{"compound": "Ag2Cu3F8", "space_group": "C2/m", "system": "(110) surface, 5.1 Å film", "method": "DFT (PBEsol)", "CBM depth below vacuum [eV]": 6.04}
{"compound": "BiNbO4", "space_group": "C2/c", "system": "W substituting for Nb, 1 in 4", "method": "HSE06 hybrid DFT", "calculated largest E_g near the Fermi energy [eV]": 1.893, "calculated energy gap between occupied and unoccupied states [eV]": 1.234, "net spin magnetic moment per cell [Bohr magnetons]": 1, "largest local spin magnetic moment μ_spin [Bohr magnetons]": 0.479, "experiment": "undoped BiNbO4 (phase not stated): band gap 2.6 eV"}
{"compound": "indium niobate (InNbO4)", "space_group": "No. 13", "system": "Ag-on-Nb substitution (AgNb), 1 in 4", "method": "mBEEF", "remark": "doubtful: it includes the strain energy of another functional's geometry", "ΔE_sub [eV]": 12.28}
{"compound": "PbAl2TiO6(001) slab", "space_group": "No. 15", "system": "8.3 Å film", "method": "r2SCAN meta-GGA", "CBM depth below vacuum [eV]": 3.56}